Calculated properties

Crystal, Space group, Case, Theory, Remark, Result
"F/NH-terminated amorphous Si3N4 (4.3 F nm⁻², 4.3 NH nm⁻²)", -, "reaction Ru(tmm)(CO)3 → Ru(tmm)(CO)2* + CO (Ru(tmm)(CO)3 = tricarbonyl(trimethylenemethane)ruthenium), 1.16 nm² surface unit cell", ωB97M-V//r²SCAN+rVV10, not checked against measurements; its edge-sharing tetrahedra may be unusually reactive; one patch of a glass that a learned potential made; the slab has a lower form, ΔE_rxn (separated reactants → adsorbed products) 0.27 eV; net reaction energy with reactants and products at infinite separation 0.45 eV; E_des of the gaseous product 0.18 eV
the gas-phase reaction P(OtBu)3 + H2O → P(OH)(OtBu)2 + tBuOH, -, -, transition-state theory on ωB97M(2)//PBE0-D3(BJ), not checked against measurements; the barrier from the reactants' complex may be much higher, log10 of the pseudo-first-order rate constant in s⁻¹ at 100 Pa of co-reactant and 200 °C -17.7; log10 of the pseudo-first-order rate constant in s⁻¹ at 100 Pa of co-reactant and 300 °C -14.3; log10 of the pseudo-first-order rate constant in s⁻¹ at 100 Pa of co-reactant and 400 °C -11.8
monoclinic HfO2, P21/c, "vacancy of Hf, net spin 1 μB at charge -1 and 0 μB at charge -2, in a metastable form at charge -2", DD-r²SCAN, "one charge is never the lowest (negative U); one vibration describes it poorly; the host also self-traps holes; from an extrapolated curve; such barriers missed their lab check, and real ones can be far lower", "classical hole trapping barrier from configuration-coordinate potential energy curves, defect charge -2 before capture 0.29 eV"
ordered Sc0.125Al0.875N, "Cm, monoclinic", "chlorine-on-nitrogen substitution, ordered alloy, Wyckoff position 2a, coordinated by 4 Al at an average distance of 1.94 Å", r2SCAN, -, "number of unpaired electrons per defect of charge +2 0.0; number of unpaired electrons per defect of charge +1 1; number of unpaired electrons per defect of charge 0 0.0; number of unpaired electrons per defect of charge -1 1; on-site magnetic moment of Cl in the -1 charge state, integrated over the PAW sphere 0.02 μ_B"
amorphous In-Zn oxide (In:Zn = 2:1), -, "O atom (bonded to 4 In; 3.19 Å from the defect) at an O vacancy holding one H (charge -1; as H on metal; the missing O was bonded to 3 In; nearest metals In at 1.5 Å, In at 2.1 Å, In at 2.4 Å, Zn at 2.4 Å and In at 3.6 Å)", LAK on r²SCAN geometries, "such values missed their lab check; a learned potential made the glass; it may ionize in a larger cell; metals trap two of the electrons, and in HSE06 such forms are almost never as stable as charge +1; includes a lasting rearrangement of the glass", ¹⁷O quadrupolar coupling constant C_Q -1.57 MHz
isolated neutral Cd–Lu atom pair, -, "projectile: Lu, target: Cd at rest, energy: lab frame, scattering: classical, potential: repulsive part, state: lowest found", scalar-relativistic r²SCAN, not checked against measurements, nuclear stopping cross section per target atom at a projectile energy of 256 eV 636 eV Å²; nuclear stopping cross section per target atom at a projectile energy of 767 eV 1230 eV Å²; nuclear stopping cross section per target atom at a projectile energy of 2556 eV 2380 eV Å²; nuclear stopping cross section per target atom at a projectile energy of 7669 eV 4050 eV Å²
"wurtzite Al0.67Sc0.33N doped with Ti (6.25% of cation sites), charge-compensated by cation vacancies (2.08% of cation sites)", -, "cell and ions relaxed to zero stress, one Al28Sc16Ti3N48 SQS cell, single ferroelectric domain", r²SCAN+rVV10, this method missed its lab check, "piezoelectric strain constant d33 38.2 pm/V; piezoelectric strain constant d31 -12.8 pm/V; piezoelectric strain constant d15 -1.3 pm/V; thin-film piezoelectric coefficient d33,f along c, substrate-clamped 18.00 pm/V"
dissociation of gaseous Sb(SH)3 into Sb(SH)2 and SH, -, -, ωB97M-V//ωB97X-D3(BJ), not checked against measurements, BDE at 0 K 2.51 eV
the reaction Ru(cymene)(chd)* → Ru(cyclo[CH2CHCHCHCHCH])(cymene)* + H* on Ru(0001) precovered with 0.6 cymene per nm², -, "1.59 nm² cell, chd: 1,3-cyclohexadiene, cymene: p-cymene", rev-vdW-DF2, this method missed its lab check on clean surfaces' barriers; any barrier to entering the layer is left out, transition-state energy relative to the gas-phase reactant -0.65 eV
gas-phase reaction TiCp2Cl2 → TiCp2Cl + Cl, -, -, ωB97M(2)//PBE0-D3(BJ), -, bond strength as the dissociation enthalpy at T = 298 K 324.0 kJ mol⁻¹
a-InGaZnO (In:Ga:Zn = 5:1:6), -, "O atom (bonded to 1 In and 3 Zn; 2.84 Å from the defect) at interstitial H (charge -1; as a hydroxyl; nearest metals Zn at 2.3 Å, Zn at 2.3 Å, Zn at 2.5 Å, In at 2.6 Å and Ga at 2.7 Å)", r2SCAN, "such values missed their lab check; a learned potential made the glass; it may ionize in a larger cell; metals trap two of the electrons, and in HSE06 such forms are almost never as stable as charge +1; includes a lasting rearrangement of the glass; the sign means little, as η is near 1", ¹⁷O quadrupolar coupling constant C_Q 1.93 MHz; quadrupole asymmetry parameter η 0.96
elementary step SiBr3* + * → SiBr2* + Br* on NbSi2(10-12) with Si termination, -, -, RPBE//rev-vdW-DF2, no saddle was found on the path, Ea along the proposed path (from the adsorbed reactant) 0.14 eV
alpha-quartz O2Si, "P3221, trigonal", platinum-on-silicon substitution, r²SCAN with HSE06 band edges, a further charge may be stable, lowest stable defect charge state -4 e
α-BeO, -, "pair made of a missing beryllium atom and an interstitial hydrogen atom, lowest-energy configuration for each charge state", HSE06, not checked against measurements, "(−/0) defect level above the top of the valence band 1.57 eV; shift per unit pressure of the (0/-1) defect level measured from the valence band edge, ET − EV 2 meV/GPa; pressure coefficient of EC − ε(0/-1) 48 meV/GPa"
PtSi, "Pnma, orthorhombic", "randomly located platinum vacancy defects (V_Pt), 3.0 defects per 100 lattice sites, i.e. 6% of the Pt sublattice", PBEsol, the perfect host distorts too; part may come from the host's own distortion, "atomic RMSD from ideal lattice sites 0.13 Å; largest principal strain against the perfect crystal at equal volume (in any cell, uncertain by up to 2 points) 1.6 %"
gaseous CuF(dmap), -, name: (1-dimethylamino-2-propoxo)fluorocopper, r²SCAN-D4//ωB97X-D3(BJ), not checked against measurements; a ground state's spin is unsure; the ion is at best metastable, adiabatic ionisation energy 8.16 eV
the reaction CH3C(O)CHO* + O* → CH3C(O)CO* + OH* on Cu(111), -, -, optB88-vdW//rev-vdW-DF2, the same calculation in rev-vdW-DF2 missed its lab check, transition-state energy relative to the separately adsorbed reactants 1.19 eV
"capacitor at V = 0 (film: wurtzite GaN (0001), both electrodes: ZrN (111) with Zr termination)", -, "thickness 8 cation planes, B1-ZrN strained in plane to the ferroelectric, atomically sharp interfaces, monodomain", PBEsol on r²SCAN+rVV10 geometries, "the same calculation in r2SCAN+rVV10 missed its lab check; carriers spilled into the film in r2SCAN+rVV10, so barriers and fields reflect a pinned band edge, not the interface; includes any change in the interface's bonding", ferroelectric modulation of the electron barrier height (polarisation away from minus towards the electrode) -1.48 eV
W-site vacancy in a freestanding trigonal-prismatic (2H) WTe2 monolayer, -, -, dielectric-dependent range-separated hybrid r²SCAN, such values missed their lab check, (0/+) defect level above the top of the valence band 0.35 eV; (0/+) defect level below the bottom of the conduction band 1.55 eV; absolute (+1/0) transition level (vacuum level = 0) -4.85 eV; (−/0) defect level above the top of the valence band 1.03 eV; (−/0) defect level below the bottom of the conduction band 0.87 eV; absolute (0/-1) transition level (vacuum level = 0) -4.17 eV
excess nitrogen atom in a-WSi2, -, "average over structural realizations, fractional occupancy 0.5 at the lowest-energy site, at equilibrium in an ideal N2 atmosphere", RPBE on rescaled r²SCAN geometries, not checked against measurements; a learned potential made the glass, log₁₀[p_gas(25 °C)/bar] -1.2; log₁₀[p_gas(100 °C)/bar] 0.9; log₁₀[p_gas(400 °C)/bar] 4.6
amorphous InGaZnO4 with a low mass density of 5.24 g cm⁻³, -, "Zn atom (neighbours O at 1.86, 1.91, 2.02 and 2.24 Å; nearest metal Zn at 2.73 Å; 2.26 Å from the defect) at an O vacancy (charge +1; the missing O was bonded to 2 In and 2 Zn; nearest metals In at 1.8 Å, In at 2.1 Å, Zn at 2.2 Å, Zn at 2.3 Å and Ga at 3.4 Å)", LAK on r²SCAN geometries, not checked against measurements; a learned potential made the glass; the isotropic part lacks core polarization; this form is never the stable one in HSE06, zinc-67 isotropic hyperfine constant -12.1 MHz; principal ⁶⁷Zn HFCC (smallest in magnitude) -9.6 MHz; zinc-67 principal hyperfine parameter A of intermediate magnitude -11.5 MHz; principal value of A(⁶⁷Zn) with the largest magnitude -15.1 MHz
gas-phase ion-pair formation e⁻ + WCl5(SMe) → WCl4(SMe)⁺ + Cl⁻ + e⁻, -, -, PBE0-D3(BJ)//ωB97X-D3(BJ), not checked against measurements, 0 K thermochemical limit for the reaction 6.55 eV
an isolated pair of neutral Li and Rh atoms, -, "lowest electronic state found, classical scattering by the repulsive part of the potential, Li striking Rh at rest, by laboratory energy", scalar-relativistic r²SCAN, not checked against measurements, nuclear stopping cross section per target atom at a projectile energy of 107 eV 23.6 eV Å²; nuclear stopping cross section per target atom at a projectile energy of 320 eV 37.9 eV Å²; nuclear stopping cross section per target atom at a projectile energy of 1067 eV 56.2 eV Å²; nuclear stopping cross section per target atom at a projectile energy of 3202 eV 66.5 eV Å²
reaction AlH(MeCp)* → AlH* + (MeCp)* on Al/Sc-terminated Al3Sc(111), -, -, r²SCAN+rVV10//rev-vdW-DF2, this method puts whole depositions too far uphill, ΔEr (each adsorbed species calculated separately) -0.31 eV
monoclinic Ga2O3, -, "hafnium-on-gallium substitution, charge state +1, on the octahedral gallium site", r2SCAN, -, Hf–O distance (5th to 6th nearest O atoms) 2.14 Å; radial spring constant between hafnium and the 5th to 6th closest oxygen atoms 4.1 eV/Å²
the gas-phase dissociative electron attachment e⁻ + BMeCl2 → BCl2⁻ + CH3, -, -, PBE0-D3(BJ)//ωB97X-D3(BJ), not checked against measurements, 0 K thermochemical limit for the reaction 3.25 eV
cristobalite-like GeSe2, I-42d, Cl on Se's site, HSE06, -, minimum Cl–Ge interatomic distance in charge state +1 2.40 Å; chlorine displacement from the lattice site in the +1 charge state 0.34 Å; minimum Cl–Ge interatomic distance in charge state -1 2.16 Å; chlorine displacement from the lattice site in the -1 charge state 0.94 Å
"bare Ge(100), with buckled dimers (p(2×2))", -, "S atom (bonded to H and C, and to Ge of the surface) of intact adsorbed EtSH, coverage 0.78 per nm²", PBEsol ΔSCF on r²SCAN+rVV10 geometries, "its lab check passed, but had no case like this; less sure, as electrons probably drifted into a level that the hole pulls down", S 2p3/2 XPS peak position on a binding-energy scale zeroed at the adsorbate-free surface's vacuum level and calibrated with one measured line 168.76 eV
gas-phase reaction AlMeCl2 + H2O → AlCl2(OH) + CH4, -, -, PBE0-D3(BJ), not checked against measurements, "molar enthalpy of reaction, Δ_rH_m, at 298 K -114.9 kJ mol⁻¹; reaction entropy at a temperature of 298 K and a pressure of 1 bar -13 J/(mol K)"
"initially bare Si0.5Ge0.5(100), with buckled dimers (p(2×2)), after adsorbing 9.8 Br per nm²", -, "removal of one surface atom as SiBr4(g), 1.23 nm² cell", HSE06//r²SCAN+rVV10, "not checked against measurements; a rebuilt layer, which a real surface needn't reach; an upper bound; one random arrangement of the alloy", "lowest removal energy found among the sites, with any ligands supplied by the surface -0.32 eV"
isolated neutral Se–Te atom pair, -, "lowest state found, E(AB) − E(A) − E(B)", scalar-relativistic MP2, not checked against measurements, energy relative to the separated atoms at R = 2.2 Å -2.984 eV
gaseous BH(NEtMe), -, name: (ethylmethylamido)hydridoboron, ωB97M-V without VV10//ωB97X-D3(BJ), not checked against measurements, average static electronic dipole polarizability 10.0 Å3